DFT results

F-terminated α-cristobalite SiO₂(101) (4.9 F nm⁻²), etch step (*O)3SiF + H(g) → (*O)2SiF• + *OH (H• breaking the Si-O back bond, from the O side), simulation cell of 1.63 nm² by r2SCAN+rVV10 (remark: not checked against measurements) → reactant adsorption energy (negative if bound) -0.08 eV, E(product) − E(separated reactants) 0.97 eV, net energy change from non-interacting reactants to product at the preferred site among those tested 0.70 eV